DFT results

| formula | symmetry | case | experiment | functional | result |
|---|---|---|---|---|---|
| MoRu | P-6m2 | - | - | GGA-PBEsol | lattice parameter along the a axis 2.740 Å; c-axis length 4.402 Å; mass per unit volume 11.43 g/cc; average nearest-neighbor distance 2.710 Å; minimum interatomic distance 2.710 Å |
| Ge2LaMn2 | I4/mmm, #139 | - | a = 4.198, c = 10.985 Å (ThCr2Si2 type, powder, X-ray diffraction) | GGA-PBE | lattice parameter along the a axis 4.054 Å; c-axis length 11.14 Å; mass per unit volume 7.149 g/cc; average nearest-neighbor distance 2.598 Å; minimum interatomic distance 2.448 Å |
| As4CZr4 | I4/mmm, #139 | - | - | GGA-PBEsol | lattice parameter along the a axis 4.634 Å; c-axis length 21.52 Å; mass per unit volume 4.863 g/cc; average nearest-neighbor distance 2.501 Å; minimum interatomic distance 2.317 Å |
| NbPt2Se6 | P-3m1, #164 | Bi dopant on a Pt site (BiPt), doped with 12.5% bismuth | - | rev-vdW-DF2 | lattice parameter along the a axis 3.687 Å; c-axis length 17.02 Å; ⟨d_NN⟩ (dopant site, 6-fold coordination) 2.792 Å; relative variation of the volume per atom 3.091 % |